{"compound": "melt-quenched amorphous InGaZnO4 (quench rate 270 K/ps)", "system": "O atom (bonded to 2 Ga and 2 Zn; 2.70 Å from the defect) at an O vacancy (charge +2; the missing O was bonded to 1 In, 1 Ga and 2 Zn; nearest metals Ga at 2.2 Å, In at 2.4 Å, Zn at 2.7 Å, Zn at 2.9 Å and Ga at 3.3 Å)", "method": "LAK on r²SCAN geometries", "remark": "such values missed their lab check; a learned potential made the glass", "¹⁷O QCC (C_Q) [MHz]": 2.23}